Calculated properties

compound & case & theory & remark & nearest N neighbor distance of the Mn solute [angstrom] & nearest Co neighbor distance of the Mn solute [angstrom] & nearest Si neighbor distance of the Mn solute [angstrom] & nearest Al neighbor distance of the Mn solute [angstrom] & Mn solute charge from Bader analysis [e] & atomic magnetic moment of the Mn solute, Hirshfeld partitioning [μ_B] \\
\hline
Mn in place of Si at the coincident-lattice interface between the Si-terminated (111) face of CoSi$_2$ and the N-terminated (000-1) face of wurtzite AlN & preferred site, area per solute 1.10 nm², surface cell ratio 9:13, relative rotation 13.9°, residual AlN strain 0.7% / 0.7% & r2SCAN & an idealized interface, with no sites tried inside the AlN & 2.17 & 2.51 & 2.51 & 2.61 & 0.92 & 3.73 \\